## NaTaxNb1−xO3 (x = 0.75)/Ba0.5Ca0.5Sn0.75Ge0.25O3 (substrate: NaTa0.75Nb0.25O3(001))
a dielectric-dependent hybrid+SOC results
valence band step from the second layer to the first layer: 0.208 eV
calculated Eg(first layer): 4.14 eV
calculated Eg(second layer): 4.12 eV

## AlN/AlxGa1−xN (x = 0.875) (substrate: AlN(0001))
HSE06+SOC results
remark: this method failed a lab check: barrier for holes
valence band step from the second layer to the first layer: -0.0518 eV

## β-Al0.25In0.25Ga1.5O3/β-(AlxGa1−x)2O3 (x = 0.25) (substrate: β-Al0.5Ga1.5O3(010))
a dielectric-dependent hybrid+SOC results
remark: this method failed a lab check: barrier for holes
valence band step from the second layer to the first layer: 0.00279 eV

## β-AlGaO3/β-(AlxGa1−x)2O3 (x = 0.75) (substrate: β-AlGaO3(−201))
a dielectric-dependent hybrid+SOC results
remark: this method failed a lab check: barrier for holes
valence band step from the second layer to the first layer: 0.203 eV

## Ba0.5Pb0.5Zr0.5Ti0.5O3/BaTiO3 (substrate: BaTiO3(001))
a dielectric-dependent hybrid+SOC results
valence band step from the second layer to the first layer: 0.382 eV
calculated Eg(first layer): 3.40 eV
calculated Eg(second layer): 3.19 eV

## β-Al0.25In0.25Ga1.5O3/β-Ga2O3 (substrate: β-Ga2O3(001))
a dielectric-dependent hybrid+SOC results
remark: this method failed a lab check: barrier for holes
valence band step from the second layer to the first layer: 0.00674 eV

## β-AlxIn1−xGaO3 (x = 0.75)/β-AlInxGa1−xO3 (x = 0.5) (substrate: β-Al0.75In0.25GaO3(010))
a dielectric-dependent hybrid+SOC results
remark: this method failed a lab check: barrier for holes
valence band step from the second layer to the first layer: 0.0856 eV

## AlN/In0.1875Al0.6875Ga0.125N (substrate: Al0.5625Ga0.4375N(10−10))
HSE06+SOC results
remark: this method failed a lab check: barrier for holes
valence band step from the second layer to the first layer: -0.486 eV

## Ge/Al0.3125Ga0.6875As0.625P0.375 (substrate: Ge(110))
HSE06+SOC results
valence band step from the second layer to the first layer: 0.908 eV
calculated Eg(first layer): 0.716 eV
calculated Eg(second layer): 1.95 eV

## SrxCa1−xHfO3 (x = 0.5)/SrTiO3 (substrate: CaZrO3(001))
a dielectric-dependent hybrid+SOC results
valence band step from the second layer to the first layer: -0.764 eV
calculated Eg(first layer): 6.48 eV
calculated Eg(second layer): 3.34 eV

## BaTiO3/SrTiO3 on BaTiO3(001)
a dielectric-dependent hybrid+SOC results
valence band step from the second layer to the first layer: 0.0160 eV
calculated Eg(first layer): 3.19 eV
calculated Eg(second layer): 3.37 eV
experiment: the interface of SrTiO3 with BaTiO3: valence band offset 0 eV (in size)

## Ge/AlAs1−xPx (x = 0.125) (substrate: GaAs(110))
HSE06+SOC results
valence band step from the second layer to the first layer: 1.31 eV
calculated Eg(first layer): 0.711 eV
calculated Eg(second layer): 1.99 eV